Calculated properties

CuAsN2 in Fdd2, I-42d order / Hartree-Fock / median of the optical transition energies: 16.73 eV
SrMoO4 in I41/amd / DFT-HSE06 / calculated band-gap energy: 5.5 eV
Co5Ru4 in I4/mmm / PET-OMat-S (machine-learned potential) / V/N: 12 Å3/atom
CSi4 in Imm2 / DFT-r2SCAN / V/N: 16 Å3/atom